| formula | space group | case | functional | remark | spin-up minus spin-down electron count in the atom's Voronoi cell [electrons] |
|---|---|---|---|---|---|
| o-HfO2 | Pca21, orthorhombic | complex formed by a fluorine-on-oxygen substitution and a nitrogen-on-oxygen substitution, charge +1, spin 1/2, on the O site with 3 Hf at a mean 2.10 Å and the O site with 3 Hf at a mean 2.10 Å, about C1 symmetry, nucleus: F with 3 Hf at 2.13 to 2.34 Å, part of the defect, 2.86 Å from the atom with the most spin | HSE | the electron may be partly the host's own | -0.002 |
| 4H-SiC | P63mc, hexagonal | complex formed by an arsenic-on-silicon substitution and a chlorine-on-carbon substitution, 4H polytype, charge -1, spin 1/2, on the hexagonal site of C and the hexagonal site of Si, about C1 symmetry, nucleus: Si with 4 C at 1.88 to 1.89 Å, 2.67 Å from the atom with the most spin | PBEsol on HSE06 geometries | - | 0.050 |